At the r2SCAN+rVV10 level, a (100) slab of Li3NbSe4 (space group No. 33) shows an ionization energy of 5.7 eV.